interstitial H in amorphous In-Si-O with an In/Si atomic ratio of 14/1 was studied in r2SCAN (remark: a learned potential made the glass; not checked against measurements), where its std. dev. over sites of the lowest single-hop barrier for the proton to move to another O, charge +1 equals 0.14 eV. Al(N,N'-diisopropylacetamidinate)(CH3) adsorbed on Al-terminated NiAl(100) (iPr-amd: N,N'-diisopropylacetamidinate) was studied in rev-vdW-DF2, where its ΔΦ_ads at an area of 1.49 nm² per adsorbate equals -0.68 eV and its harmonic ν_max of the adsorbate equals 3059 1/cm. Within PBEsol on HSE06 geometries, hydrogen at an interstitial site next to hydrogen at an interstitial site in zircon-type ZrSiO4 (charge +1, spin 1/2, about C1 symmetry, nucleus: Zr with 8 O at 2.16 to 2.49 Å, with the most spin) (remark: hardly checked against measurements for such a metal; this charge is never the stable one; much of the isotropic part may be the PAW potential's error; the isotropic part is numerically unsure by about 3 MHz; the orbital term is left out, and may be large; the isotropic part lacks core polarization) is found to have a ⁹¹Zr isotropic hyperfine coupling constant of 94.0 MHz. Within PBEsol on HSE06 geometries, selenium on the arsenic site next to a gallium vacancy defect in zinc-blende gallium arsenide (-1 charge state, S = 1/2, symmetry close to Cs) (remark: probably depends on the cell's size) is found to have a N↑ − N↓ summed over all As atoms of 0.81 electrons, a N↑ − N↓ summed over all Ga atoms of 0.18 electrons and a N↑ − N↓ summed over all Se atoms of 0.01 electrons. Within rev-vdW-DF2, the SiH2Cl–H bond-breaking step SiH3Cl* → SiH2Cl* + H* on Si-terminated CoSi2(111) with 1.3 iPr-amd nm⁻² preadsorbed (1.49 nm² cell, iPr-amd: N,N'-diisopropylacetamidinate) (remark: this method missed its lab check on clean surfaces' barriers; DFT didn't follow the whole path) is found to have an activation energy from the adsorbed reactant of 0.57 eV and an E_a,rev (from separately adsorbed products) of 1.53 eV. A C atom (bonded to 2 O and C, and to Ta of the surface) of intact adsorbed CF3COOH on bare cubic TaN(100), distorted (coverage 0.65 per nm²) was studied in RPBE ΔSCF on r2SCAN+rVV10 geometries (remark: not checked against measurements; the thin slab distorts; the surface is metastable, as it has a lower form; the slab is probably too thin, so it may be 0.4 eV off), where its C 1s binding energy shift with respect to C bound to 2 O and another C in gaseous CF3COOH (adsorbate-free surface's work function added) equals -6.05 eV. Within ωB97M-V/C-PCM//B3LYP-D4, the aqueous cleavage of the Ge-S bond of Ge(OH)3-SGeH3 (a cluster model of sulfur-passivated germanium) by HF (3 extra explicit H2O, [etchant] = 1 M, associative pathway) (remark: this method missed its lab check) is found to have a maximum Gibbs energy rise from the reactants or any minimum to a later transition state at 25 °C of 63.6 kJ mol⁻¹ and a lg(k/s⁻¹) per bond from Eyring theory at 25 °C and c(etchant) = 1 mol/L of 1.6. Within r2SCAN+rVV10 with HSE06 band edges, lithium on the antimony site in stibnite antimony trisulfide (Pnma, #62) (Wyckoff 4c, CN = 6 (S), d_avg = 2.84 Å, growth conditions minimizing the formation energy, with μ_Li − μ_Li(element) = -2.38 eV and μ_Sb − μ_Sb(element) = -0.8 eV) (remark: a lower state may be missing; not checked against measurements) is found to have an energy of formation for net charge 0 with the electron chemical potential at the VBM of 0.86 eV, an energy of formation for net charge -2 with the electron chemical potential at the VBM of 1.89 eV and a formation energy ΔE_f with the Fermi level at the center of the bandgap of 0.07 eV. wurtzite ZnO doped with 25% Ca on the cation sites ((0001) film, +3% epitaxial strain, one Zn36Ca12O48 SQS supercell, single-domain state) was studied in PBEsol (remark: not checked against measurements), where its stiffness matrix element C11 equals 162 GPa, its stiffness matrix element C12 equals 99 GPa, its stiffness matrix element C13 equals 88 GPa, its stiffness matrix element C33 equals 114 GPa and its stiffness matrix element C44 equals 42 GPa. Within PBEsol, the band of the Mo-N stretch of N bonded to Mo and Si (mixed with the Si-N stretch of N bonded to Mo and Si; twist of NH2 bonded to two Si; one mode per cell) at the reacting site before the step N-MoF5* + NH3 → N-MoF4(NH2)* + HF (earlier: MoF6 binds at N-H and loses F as HF; one surface proton had also moved) on β-Si3N4(0001) with 6.0 NH2 and 6.0 NH per nm² (1.5 nm² cell) (remark: such values missed their lab check in r2SCAN+rVV10) is found to have an ω_harm of 1071 1/cm. Within HSE06, As on N's site next to B on Ga's site in wurtzite GaN (P63mc) (net spin 1 μB at charge +1 and 0 μB at charge 0) is found to have a (0/+1) CTL above the VBM of 0.64 eV and a (0/+1) CTL below the CBM of 2.58 eV. Within rev-vdW-DF2, cyclo[CCH2CH2CHCHCHCH2CH]* + * → cyclo[CCH2CH2CCHCH2CHCH]* + H* over Ir(100) (remark: this method missed its lab check) is found to have an activation energy from the adsorbed reactant of 0.35 eV.